| Formula | Symmetry | Case | Theory | Remark | Result |
|---|---|---|---|---|---|
| In3GaSe3S | - | Zn incorporated on the Ga sublattice (Zn_{Ga}) (next to 1 In, 1 S and 2 Se) in a sheet, 1/4 substitution | r2SCAN | - | electron affinity 5.58 eV |
| Sr2Ir2Sn | #15 | (100) slab, film thickness 9.9 Å | LDA | - | work function 3.26 eV |
| Zr2TiAl3 | #194 | (10-10) slab, film thickness 9.3 Å | HSE06 | - | work function 3.86 eV |
| Cs2KNaAu2As2 | #6 | - | SevenNet-l3i5 (machine-learned potential) | doubtful: the cell and its end members may not have kept one structure | energy of mixing from K3NaAu2As2 and Cs3NaAu2As2 in the Pm structure 19.71 meV/atom |
| Y2ZnSb4 | #115 | Bi incorporated on the Sb sublattice (Bi_{Sb}) (site 3 of 3), 1/16 substitution | LDA | - | density of states within about 0.4 eV of the Fermi level 0.315 states/eV per atom |
| MgAgCu2 | #139 | (100) slab, film thickness 9.6 Å | HSE06 | - | calculated band gap 0.00 eV |
| MgLaPtGe2 | #119 | Au incorporated on the Pt sublattice (Au_{Pt}), 1/5 substitution | r2SCAN | - | lattice constant a 4.273 Å; lattice constant c 11.08 Å; mean distance from the doped site to its 4 nearest neighbours 2.687 Å; change in volume per atom 0.906 % |
| Nb2WAlC2 | #186 | Fe incorporated on the Al sublattice (Fe_{Al}), 1/8 substitution | r2SCAN | - | density of states within about 0.4 eV of the Fermi level 0.350 states/eV per atom; spin polarisation near the Fermi level -6.16 %; net spin moment of the cell 2.925 μB; largest spin moment on one atom 3.069 μB |
| Mg3CuAl3Ge2 | P31m | Sb substituting for Ge, 1 in 6 | r2SCAN | - | substitution energy 0.35 eV |
| TiVAl2 | I4/mmm | (100) surface, 11.6 Å film | r2SCAN | - | mean distance to the nearest neighbour 2.701 Å; distance between the film's outermost nuclei 9.727 Å; shortest distance between two atoms 2.663 Å |
| Pb2SSe | #47 | neutral antisite Se on the Pb sublattice (Se_{Pb}) (next to 6 Se), 24-atom host supercell | HSE06 | - | calculated gap between filled and empty levels 0.000 eV |
| cristobalite-type GeO2 | #92 | Ag incorporated on the Ge sublattice (Ag_{Ge}), 1/8 substitution | r2SCAN+rVV10 | doubtful: it includes the strain energy of another functional's geometry | substitution energy 8.23 eV |
| CaPdCd | #62 | neutral Ca monovacancy (V_{Ca}), vs. pure elements, 24 atoms/cell | PBEsol | - | defect formation energy 2.85 eV |
| ZrBrCl | #11 | two-dimensional crystal, 1 ML | HSE06+D3 | - | ionization potential 4.88 eV |
| Mo2RuNi | - | thin film exposing the (100) face, thickness ≈ 8 Å, indexed as {110} in the underlying tetragonal cell, Cu substituted for the outermost Ni | PBEsol | - | mean distance to the nearest neighbour 2.576 Å; height between the outermost atoms 5.552 Å; distance from a replaced site to the nearest atom of the rest of the film 2.600 Å |
| RuPdGa2 | #225 | - | LDA | - | density of states within about 0.4 eV of the Fermi level 0.449 states/eV per atom |